First-principles data

LDA predicts that a sheet of CrSBr (chromium sulfide bromide) (space group #59) (1 layer) has a maximum atom-resolved spin moment of 3.135 Bohr magnetons.
GFN1-xTB (tight binding) predicts that SiC3 (space group #115) has a bulk modulus of 314 GPa.